Computed values

We ran PET-OMat-S (machine-learned potential) on Sc<sub>4</sub>In<sub>3</sub>N<sub>7</sub> (space group Cm, #8) and found that its cell volume per atom is 12.2 Å^3/atom.